First-principles data

Calculations on diffusion of the Si vacancy along the coincidence interface of tetragonal WSi2(110) with Si-terminated 3C-SiC(111) (matched at 4:9 surface cells, rotated by 0.2°, SiC strained by -1.7% and -2.5%) with RPBE (remark: the same calculation in r2SCAN missed its lab check; an idealized interface) yield a segregation energy relative to the same defect in bulk WSi2 (negative = favourable) of 0.29 eV.